Calculated properties

Calculations on O vacancy with 2 added H atoms near the monoclinic HfO2(001)/amorphous SiO2 interface (2.5 Å from interface 1 in m-HfO2) with HISS (remark: one site in one model; the same calculation in HSE06 missed its lab check) yield a trap level E_t(+2/0) above E_V of monoclinic HfO2 of 4.28 eV and a trap level E_t(0/-2) above E_V of monoclinic HfO2 of 5.93 eV.